First-principles data

compound, symmetry, case, functional, remark, result
Fe3Co4Ge, P4/mmm, -, r²SCAN, -, largest atomic moment 3.15 μB; magnetisation 1.99 T; size of the spin polarisation at Fermi level 28 %; lead of parallel spins over the best other order 191 meV per magnetic atom
CuPtSe₂, No. 71, -, r2SCAN+rVV10, the magnetic order is undecided, largest atomic moment 0.05 μB; magnetisation 0.02 T; size of the spin polarisation at Fermi level 15 %; lead of parallel spins over the best other order 0.0 meV per magnetic atom
MgNi₄O₈, No. 166, -, r2SCAN+U, not an altermagnet, spin polarisation of a current along its best direction 0.00 %; largest altermagnetic splitting 0.00 eV; mean altermagnetic splitting 0.000 eV
RhAs₄, No. 166, -, r2SCAN+rVV10, -, volume 18.8 Å³ per atom
RbFeO₂ (rubidium ferrite), No. 46, -, r2SCAN+U, -, formation energy -1.77 eV per atom
TiCu₃Au₂, No. 139, -, "PET-OMat, harmonic, on a structure that the potential relaxed and DFT didn't", -, "lowest optical phonon at Γ (negative if imaginary) by a learned potential 40 cm⁻¹; highest phonon at Γ without the LO shift by a learned potential 256 cm⁻¹; lowest phonon among the waves that double the cell (negative if imaginary) by a learned potential 6 cm⁻¹; most imaginary phonon (negative, or 0 if there is none) by a learned potential 0 cm⁻¹; top of the phonon spectrum by a learned potential 269 cm⁻¹; mean phonon frequency by a learned potential 141 cm⁻¹"
Sr2FeRuO6, P1, (01-1) surface, r²SCAN, may be polar, surface energy 1.41 J/m²
Ti3CrC, Pm-3m, -, r²SCAN, -, largest atomic moment 3.66 μB; magnetisation 0.53 T; size of the spin polarisation at Fermi level 8 %; lead of parallel spins over the best other order 35 meV per magnetic atom
ZrFeAl₄, No. 129, -, r²SCAN, -, density 4.47 g/cm³; energy above competing phases 49 meV/atom; cohesive energy 4.53 eV/atom; states at Fermi level 0.35 per eV per atom
Ba₂InF₇, No. 62, -, r²SCAN, -, net magnetic moment 0.00 μB per atom
MgB₂C₃, No. 15, -, r²SCAN, -, density 2.34 g/cm³; cohesive energy 6.28 eV/atom
Fe₁₁O₁₆, No. 20, -, r2SCAN+U, -, density 4.89 g/cm³; energy above competing phases 18 meV/atom
Fr₈Te₃, No. 221, start: HSE06, G₀W₀@HSE06, -, least direct gap by G0W0 from HSE06 0.62 eV; excess of the least direct gap over the band gap by G0W0 from HSE06 0.27 eV
Mo₂Mn₄Al₃C₃, No. 63, -, r²SCAN, -, formation energy -0.16 eV per atom
Ti₂Ni₃Bi₃, No. 2, -, r2SCAN+rVV10, -, net magnetic moment 0.00 μB per atom
In2SbTe5, C2/m, -, r2SCAN+rVV10, -, density 6.42 g/cm³; energy above competing phases 29 meV/atom; cohesive energy 2.85 eV/atom; states at Fermi level 0.07 per eV per atom